r2SCAN+rVV10 run on C15H14N2O2 (P-1) finished: electrons per atom (filled shells, C 2p) = 2.7, band centre from the valence band top (filled shells, C 2p) = -4.76 eV, electrons per atom (filled shells, H 1s) = 0.6, band centre from the valence band top (filled shells, H 1s) = -5.68 eV, electrons per atom (filled shells, O 2p) = 4.6, band centre from the valence band top (filled shells, O 2p) = -3.88 eV
DFT-r2SCAN run on cubic titanium hydride finished: magnetisation = 0.12 T, spin polarisation at Fermi level = 11 %
DFT-r2SCAN run on Pd3Bi2 (Ibam) finished: width of hyperbolic range = 0.00 eV, mean interband ε2 from 800 to 2500 nm = 51
r2SCAN+U+rVV10 run on HgMn5Br12 (C2/m) finished: energy above hull = 7 meV/atom, density = 4.83 g/cm³, formation energy with spin-orbit coupling = -1.128 eV/atom
DFT-r2SCAN run on HfAu8 (I4/mmm) finished: formation energy = -0.18 eV per atom
DFT-r2SCAN run on Sc5Rh4Au (P4/mmm) finished: interband ε2 (0.5 eV) = 84, interband ε2 (0.75 eV) = 54, interband ε2 (1 eV) = 32, interband ε2 (1.25 eV) = 24, interband ε2 (1.5 eV) = 16, interband ε2 (2 eV) = 7.6
r2SCAN+rVV10 run on RbAmTe4 (P4/nbm) finished: nearest neighbours (Te–Te) = 2.79 Å, nearest neighbours (Am–Te) = 3.27 Å, nearest neighbours (Rb–Te) = 3.74 Å
DFT-r2SCAN run on KPuO(AsO4) (C2/c) finished: hole mass (along c) = 2.0 m_e